Calculated properties

## bare monoclinic ZrO2(-111), Cl atom (bonded to Mo; Cl-Mo 2.29 Å) of intact adsorbed MoOCl4, coverage 0.75 per nm²
r²SCAN+rVV10 results
remark: partly dissociated, with a bond stretched by over 18%
height relative to the topmost heavy atom of the surface before adsorption: 4.0 Å

## clean Mo(110) surface, F atom (in C2H6FSi; bonded to Si, and to Mo of the surface) of reacted SiMe3F (split into C2H6FSi (on Mo) and CH3 (on Mo)), θ = 0.89 nm⁻²
r²SCAN on r²SCAN+rVV10 geometries results
remark: other products may be lower
ground-state QTAIM charge of F: -0.88 e
atoms-in-molecules (AIM) charge on F with the core vacancy present and its charge counted: -0.12 e
change in adsorbate Bader electron population from the ground state to the core-hole state (overestimates electron transfer): 0.56

## α-Al2O3 in R-3c, Si on Al's site next to Zn on Al's site, charge +1, spin 1/2, about C1 symmetry, nucleus: Zn with 6 O at 1.92 to 2.24 Å, part of the defect, 2.07 Å from the atom with the most spin
HSE06 results
remark: the isotropic part lacks core polarization
⁶⁷Zn Fermi contact parameter a: -75.2 MHz
axial component (A∥ − A_iso)/2 of the ⁶⁷Zn hyperfine tensor: -19.4 MHz

## β-Ga2O3, Re_Ga, defect charge +2, spin quantum number 1, Ga lattice site coordinated to 6 O, ⟨d⟩ = 2.00 Å, point symmetry approx. C1
r²SCAN on HSE06 geometries results
total spin population on the Ga atoms: 0.07 electrons
total spin population on the O atoms: 0.46 electrons
total spin population on the Re atoms: 1.47 electrons

## an isolated pair of neutral La and Pb atoms, lowest electronic state found, head-on collision, by centre-of-mass energy
scalar-relativistic Hartree-Fock results
remark: not checked against measurements
closest-approach distance at 300 eV: 1.064 Å
closest-approach distance at 1000 eV: 0.796 Å
closest-approach distance at 3000 eV: 0.584 Å

## a-InGaZnO (In:Ga:Zn = 1:3:6), O atom (bonded to 2 Ga and 1 Zn; 3.35 Å from the defect) at an O vacancy holding one H (charge -1; as H on metal; the missing O was bonded to 1 Ga and 3 Zn; nearest metals Zn at 1.5 Å, Ga at 1.7 Å, Zn at 2.0 Å, Zn at 2.3 Å and Ga at 3.5 Å)
LAK on r²SCAN geometries results
remark: such values missed their lab check; a learned potential made the glass; metals trap two of the electrons, and in HSE06 such forms are almost never as stable as charge +1
¹⁷O quadrupole coupling constant (C_Q): 5.29 MHz

## 2H-MoS2 in P63/mmc, Cr_Mo
HSE06 results
remark: less sure for a partly filled d or f shell; this method missed its lab check
(0/1−) CTL below the CBM: 0.51 eV

## hydroxylated wurtzite ZnO(0001) (5.6 bridging OH/nm²), F atom (bonded to B, and to Zn of the surface; one of 2 alike) of intact adsorbed BF3, θ = 0.92 nm⁻²
PBEsol ΔSCF on r²SCAN+rVV10 geometries results
remark: its lab check passed, but had no case like this; the slab has an unscreened polarization field; the slab's own field lowers the top's lines by roughly 0.2 eV against the substrate's; a bond of the surface opens
BE(F 1s) relative to E_vac of the surface prior to adsorption (single-line experimental calibration): 689.28 eV

## first transition state in the aqueous cleavage of the Si-Si bond of SiH2(NH2)-SiH3 (a cluster model of silicon-rich nitride) by F⁻, 3 further explicit waters, etchant at 1 mol/L, associative path; at this point: Si-F forms
B3LYP-D4/C-PCM results
r(Si–Si_leaving): 2.397 Å
absolute value of the imaginary frequency: 109 cm-1
forming Si–F bond distance: 2.181 Å
entering group–reaction centre–leaving group angle: 178 deg

## amorphous In-Zn oxide (In:Zn = 2:1), In atom (bonded to 5 O at 2.09 to 2.18 Å), defect-free, quenched sample 3
LAK on r²SCAN geometries results
remark: such values missed their lab check, which had only other elements; a learned potential made the glass
quadrupole coupling constant C_Q of ¹¹⁵In: -143 MHz

## Ru in P63/mmc, periodically ordered alloy containing 1 Hf_Ru per 16 Ru lattice sites, cell formula Ru15Hf, SG P-6m2, charge 0
r²SCAN results
remark: good to about 1 Å³
volume change per Hf atom relative to the pure host: 6.1 Å3

## cubic Y2O3 in Ia-3, Zn_Y, Y site with 6 O ligands, mean bond length 2.28 Å, net spin moment 3 μB when the charge is +2 and 2 μB when it is +1, metastable geometry at charge +2
HSE06 results
remark: the same atoms are lower as another defect; the host also self-traps holes; such energies were too low in their lab check
vertical photoionisation energy for hole release from charge state +2: 1.26 eV

## CHOH(ads) on the mixed Si–Ti termination of C54-TiSi2(131) (unit cell edges a < b < c)
optB88-vdW//rev-vdW-DF2 results
remark: the same calculation in rev-vdW-DF2 missed its lab check
formation energy taking CH4(g), H2O(g) and H2(g) as reference states: 0.92 eV

## aqueous Si–N hydrolysis of the Si(NH2)3-NH2 cluster model of SiN_x with water as the attacking species, microsolvated by 6 additional waters, in pure water, associative channel
ωB97M-V/SMD//B3LYP-D4 results
remark: this method missed its lab check
ΔG_RC relative to isolated reactants (T = 25 °C): 11.5 kJ mol⁻¹
Gibbs free energy of the first transition state (Si-O bond formation) relative to the separated reactants at 25 °C: 71.0 kJ mol⁻¹
G_rel of the 1st intermediate (adduct, T = 25 °C, referenced to separated reactants): -5.8 kJ mol⁻¹
G_rel of intermediate 2 (adduct, 25 °C, reference: reactants at infinite separation): -9.7 kJ mol⁻¹
ΔG of TS2 vs. separated reactants (Si–N cleavage, 25 °C): -6.2 kJ mol⁻¹
ΔG(separated reactants → product complex) at 25 °C: -72.3 kJ mol⁻¹

## Al diffusion along the coincidence interface of Ru(0001) with Ta-terminated WC-type TaN(0001), matched at 16:13 surface cells, rotated by 13.9°, TaN strained by 2.2% and 2.2%
r²SCAN results
remark: this method missed its lab check; an idealized interface
activation energy for diffusion along [2-1-10] (including any defect formation energy): 3.60 eV
activation energy for diffusion along [01-10] (including any defect formation energy): 3.60 eV
activation energy in the easiest direction minus the bulk value: -1.16 eV
activation energy of the triple product sδD_gb minus that of bulk diffusion (easiest direction): -1.48 eV

## a-InGaZnO (In:Ga:Zn = 3:1:1), Ga atom (neighbours O at 1.88, 1.99, 2.03 and 2.06 Å; H at 1.58 Å; nearest metal Zn at 2.92 Å; 1.58 Å from the defect) at an O vacancy holding one H (charge +1; as H on metal; the missing O was bonded to 1 In and 2 Ga; nearest metals Ga at 1.9 Å, Ga at 2.2 Å, In at 2.8 Å, In at 3.4 Å and In at 3.5 Å)
LAK ΔSCF on r²SCAN geometries results
remark: not checked against measurements; a learned potential made the glass; without the cell's charged background, about 0.2 eV higher per unit of positive charge
XPS chemical shift ΔE_b of the Ga 2p level relative to its mean in the defect-free film: -0.32 eV

## Co(CH2CHCH2)(CO)3 adsorbed on Co/Si-terminated CoSi(100) precovered with 14.1 Si per nm², 1.56 nm² cell
r²SCAN+rVV10//rev-vdW-DF2 results
remark: the same calculation in rev-vdW-DF2 missed its lab check on clean surfaces; the surface itself rearranges; the energy of spin polarization is rev-vdW-DF2's; an adsorbed state may be short-lived; the slab's lower magnetic state isn't used
shift in adsorption energy vs. the clean surface (positive if weaker): 1.46 eV

## H interstitial near where HfO2 meets the (0001) face of GaN, interface 2: HfO2 on the (000-1) N-terminated face of GaN, site 5.1 Å into the GaN, bonded to 1 N at q = +1, to 3 Ga at q = -1
HSE06 results
remark: one site in one model
integrated spin density in charge state +1: 0.00 μB
shortest bond length of the H atom, to N, charge state +1: 1.008 Å
IAO-based partial atomic charge on H at total charge +1: 0.26 e

## Ba/W co-substituted Pca2₁ Hf0.5Zr0.5O2 (Ba on 3.12% of cation sites, W on 3.12% of cation sites), zero stress, single Hf15Zr15BaWO64 SQS, homogeneous polarization switching via the tetragonal phase
r²SCAN results
remark: the same calculation in r2SCAN+rVV10 missed its lab check; the tetragonal structure is no minimum here, so the path may pass by others; real films switch at far lower fields
ideal coercive field from the steepest point of the switching energy profile, forward: 8.4 MV/cm
E_c (intrinsic, max. path slope, backward): 9.0 MV/cm

## the aqueous cleavage of the Si-Si bond of SiH(OSiH3)(SiH3)-SiH3 (a cluster model of silicon's native oxide) by F⁻ with NH4⁺, 3 further explicit waters, etchant at 1 mol/L, its parts already together, associative path
PBE0-D3(BJ)/SMD//B3LYP-D4 results
remark: this method missed its lab check; the change with temperature is unreliable
base-10 logarithm of the per-bond Eyring rate in s⁻¹ at 80 °C and a pre-associated etchant concentration of 1 mol L⁻¹: -0.6

## ScAl in Pm-3m, Ge migration by the vacancy mechanism, on Al's site, paired with a vacancy of Al, rich limits set by the pure elements or spontaneous vacancies, ignoring other compounds
RPBE on r²SCAN geometries results
remark: the same calculation in r2SCAN missed its lab check; the whole cell distorts, so it may depend on the cell's size; an upper bound; diffusion in real samples may be far faster
Q with thermal equilibrium vacancies (Sc-rich limit): 2.56 eV
Q with thermal equilibrium vacancies (Al-rich limit): 3.42 eV

## an O vacancy with added F near the interface of Si4O5N2 on Si(001), 1.5 Å into the amorphous Si4O5N2 from interface 1
r²SCAN results
remark: one site in one model; the passivant doesn't stay bonded at the defect; the same calculation in HSE06 missed its lab check
(+1/-1) charge transition level above the Si VBM: 0.49 eV

## O-atom transfer CuI(g) + N2O(g) → CuOI(g) + N2(g)
transition-state theory with Eckart tunneling on ωB97M-V//ωB97X-D3(BJ) results
remark: this method missed its lab check on rates; spin-contaminated; a lower saddle may exist; needs a change of spin, so may be far slower; a far lower saddle may exist
log10 of the singlet-channel high-pressure limiting rate coefficient in cm³ molecule⁻¹ s⁻¹ at 100 °C: -28.3
log10 of the singlet-channel high-pressure limiting rate coefficient in cm³ molecule⁻¹ s⁻¹ at 200 °C: -24.8
log10 of the singlet-channel high-pressure limiting rate coefficient in cm³ molecule⁻¹ s⁻¹ at 300 °C: -22.6
log10 of the singlet-channel high-pressure limiting rate coefficient in cm³ molecule⁻¹ s⁻¹ at 400 °C: -21.0

## gaseous Pt(OH)(dmap), name: (1-dimethylamino-2-propoxo)(hydroxo)platinum
B2GP-PLYP-D3(BJ)//ωB97X-D3(BJ) results
remark: not checked against measurements
VIE: 7.59 eV
adiabatic ionization energy (AIE): 7.13 eV
EA_v: 0.22 eV
adiabatic electron affinity (EA_a): 1.01 eV

## m-HfO2, S_O–Al_Hf complex, global-minimum configuration found for each charge state
HSE06 results
remark: not checked against measurements
lowest eigenvalue of the elastic dipole tensor in charge state +3, with the Fermi level at the VBM (positive for lattice expansion): -3.8 eV
intermediate principal value of the force dipole tensor (elastic dipole, positive for dilation of the crystal) in the +3 charge state, E_F at the valence band top: 11.0 eV
maximum eigenvalue of the elastic dipole tensor P_ij for q = +3 and E_F = E_VBM (positive = expansive): 12.4 eV

## wurtzite GaN in P63mc, Hg on Ga's site, charge 0, spin 1/2, about Cs symmetry, nucleus: Ga with 4 N at 1.92 to 1.96 Å, 5.18 Å from the atom with the most spin, mean of 2 alike
DD-PBE0 on HSE06 geometries results
remark: the isotropic part lacks core polarization
A_iso(⁶⁹Ga): -10.6 MHz
anisotropic part (A∥ − a_iso)/2 of the ⁶⁹Ga hyperfine interaction: 2.07 MHz

## fluorinated (110) surface of rutile SnO2 bearing 9.3 F atoms per nm², reaction Sn(NH3)2* + 4 F* → Sn vacancy + SnF4(NH3)2(g) at a top Sn atom (originally bonded to 5 O and 1 F), simulation cell with a 1.29 nm² cross-section parallel to the surface
RPBE//r²SCAN+rVV10 results
remark: not checked against measurements; a state may be metastable; sensitive to the slab's thickness
E_des of the etch product: 0.25 eV

## bare bixbyite In2O3(111), surface O atom (bonded to 2 In, and to N of the adsorbate; 0.1 Å below the adsorbate-free surface's top heavy atom) beside reacted NF3 (split into NO (with O from the slab, on O) and 3 × F (on In)), coverage 0.56 per nm²
HSE06 ΔSCF on r²SCAN+rVV10 geometries results
remark: its lab check passed, but had no case like this; other products may be lower; less sure, as electrons probably drifted into a level that the hole pulls down
BE(O 1s) relative to E_vac of the surface prior to adsorption (single-line experimental calibration): 537.33 eV
O 1s chemical shift referenced to the substrate's own O 1s line: 2.43 eV

## a-SiOₓ with x = 1.75 and one extra Ni atom, averaged over the lowest-energy site in each cell
PBEsol on r²SCAN geometries results
remark: not checked against measurements; the glass is a bond-switching model; inside a band
(2+/1+) CTL above the VBM: -0.42 eV

## inward diffusion of H at the W(100) surface, 1.2 H atoms/nm², from its most stable site up to 2.15 Å deep to that 2.15 to 4.3 Å deep
rev-vdW-DF2 results
remark: this method missed its lab check
overall barrier height excluding zero-point energy: 0.42 eV
ZPE correction to the activation energy: -0.04 eV
prefactor of the rate constant at 300 °C: 9.7e+12 s⁻¹

## diamond cubic Si in Fd-3m, Mn_i–Au_Si complex, total magnetic moment 3 μB for q = +1 and 4 μB for q = 0
HISS results
remark: may be a broken-symmetry spin state
ΔQ in the one-dimensional configuration coordinate diagram (+1/0): 1.53 amu^½ Å
maximum atomic displacement between charge states +1 and 0: 0.08 Å

## GaF3(01-12) surface at its five-coordinated site, ligand transfer F* + SiHCl(CH3)2 → H* + SiFCl(CH3)2, which hands H to a top Ga atom (originally bonded to 5 F), simulation cell with a 2.01 nm² cross-section parallel to the surface
HSE06-D3(BJ)//r²SCAN+rVV10 results
remark: not checked against measurements
initial-state adsorption energy E_ads (negative values indicate binding): -1.09 eV
energy of reaction between the separated reactants and the separated products: -0.17 eV
energy of the adsorbed product state with respect to the separated reactants: -0.75 eV
desorption energy (E_des) of the gas-phase product: 0.58 eV